DFT results

- PdNTe [P2₁/c]: r2SCAN+rVV10 nearest neighbours (N–N) 1.09 Å, nearest neighbours (Pd–Te) 2.75 Å
- Li7N2H [R-3m]: r2SCAN nearest neighbours (Li–N) 1.89 Å, nearest neighbours (Li–H) 2.31 Å
- La₂MgRuC [P4/mmm]: r2SCAN nearest neighbours (Ru–C) 1.97 Å, nearest neighbours (La–C) 2.71 Å, nearest neighbours (La–Mg) 3.35 Å
- BaTaTeO₆ [P3̄1c]: r2SCAN nearest neighbours (Ta–O) 2.00 Å, nearest neighbours (Te–O) 2.04 Å, nearest neighbours (Ba–O) 2.75 Å
- Yb3Pt4 [R-3]: r2SCAN nearest neighbours (Pt–Pt) 2.82 Å, nearest neighbours (Yb–Pt) 2.83 Å
- TiCrSi [Pnma]: r2SCAN nearest neighbours (Cr–Si) 2.41 Å, nearest neighbours (Ti–Si) 2.56 Å
- Ca₂MgPd₂ [C2/c]: r2SCAN nearest neighbours (Mg–Pd) 2.64 Å, nearest neighbours (Ca–Pd) 3.08 Å
- SrMnPdAs₂ [I4̄m2]: r2SCAN nearest neighbours (Mn–As) 2.54 Å, nearest neighbours (Pd–As) 2.54 Å, nearest neighbours (Sr–As) 3.34 Å
- RhAu₂Bi₈ [C2/m]: r2SCAN+rVV10 nearest neighbours (Rh–Bi) 2.76 Å, nearest neighbours (Au–Bi) 2.79 Å
- Mg₂Pt₄Zn₃ [C2/m]: r2SCAN nearest neighbours (Zn–Zn) 2.51 Å, nearest neighbours (Pt–Zn) 2.64 Å, nearest neighbours (Mg–Pt) 2.68 Å
- Tb11Ni4In9 [Cmmm]: r2SCAN nearest neighbours (Tb–Ni) 2.74 Å, nearest neighbours (Ni–In) 2.94 Å, nearest neighbours (Tb–In) 3.14 Å
- TlAgCoCl₄ [I4̄]: r2SCAN+U+rVV10 nearest neighbours (Co–Cl) 2.30 Å, nearest neighbours (Ag–Cl) 2.57 Å, nearest neighbours (Tl–Cl) 3.12 Å
- Mg₅Pd₆P [Cmmm]: r2SCAN nearest neighbours (Pd–P) 2.56 Å, nearest neighbours (Mg–Pd) 2.64 Å
- CuPtCrO6 [C2/c]: r2SCAN+U nearest neighbours (Cr–O) 1.88 Å, nearest neighbours (Pt–O) 1.95 Å, nearest neighbours (Cu–O) 1.99 Å
- La2Ni5Cu5 [Pmmm]: r2SCAN nearest neighbours (Ni–Cu) 2.45 Å, nearest neighbours (Cu–Cu) 2.47 Å, nearest neighbours (La–Cu) 2.88 Å
- Cu₄MnTe₄ [I4̄2m]: r2SCAN nearest neighbours (Cu–Te) 2.54 Å, nearest neighbours (Mn–Te) 2.69 Å